Computed values

According to harmonic transition-state theory on RPBE//rev-vdW-DF2, the decomposition of surface-bound CH3CH(CH3)OH to surface-bound CH3CH(CH2)OH and H on Ru(0001) with 9.8 coadsorbed O atoms per nm² (1.02 nm² cell) (remark: the barrier may be too high, as the path starts above the reactants' lowest state; any barrier to entering the layer is left out; may be too fast, as any rise to the separated fragments isn't counted) has a base-10 logarithm of the reaction probability per incident gas molecule at 300 °C, if not blocked by the layer of -14.1.
At the harmonic transition-state theory on r2SCAN+rVV10//rev-vdW-DF2 level, the reaction Ir(cod)(Cp)* → Ir(cod)* + (Cp)* on Ir(111) precovered with 1.2 (Cp) per nm² (1.61 nm² cell, cod: 1,5-cyclooctadiene) (remark: the same calculation in rev-vdW-DF2 missed its lab check on clean surfaces' barriers; any barrier to entering the layer is left out; DFT didn't follow the whole path; may be too fast, as any rise to the separated fragments isn't counted) shows a base-10 logarithm of the reaction probability per incident gas molecule at 300 °C, if not blocked by the layer of -3.6.
According to harmonic transition-state theory on optB88-vdW//rev-vdW-DF2, the decomposition of surface-bound SiH(CH3)3 to surface-bound Si(CH3)3 and H on Mo(110) with 10.7 coadsorbed O atoms per nm² (1.12 nm² cell) (remark: the same calculation in rev-vdW-DF2 missed its lab check on clean surfaces' barriers; the layer has a lower arrangement that the search missed; the barrier may be too high, as the path starts above the reactants' lowest state; the saddle has no imaginary mode on a rigid slab; any barrier to entering the layer is left out; may be too fast, as any rise to the separated fragments isn't counted) has a base-10 logarithm of the reaction probability per incident gas molecule at 300 °C, if not blocked by the layer of -1.8.